Computed values

monoclinic gallium oxide, Zr–Zn complex (Zr_Ga–Zn_Ga), ground-state structure at each charge state q / r2SCAN (remark: not checked against measurements) / P_min (q = 0), lowest principal value of the elastic dipole tensor Pij (P > 0 for expansion) 12.6 eV / intermediate principal elastic dipole component, charge 0 (sign convention: positive = expansive) 14.1 eV / largest principal value of the elastic dipole tensor in charge state 0 (positive for lattice expansion) 14.3 eV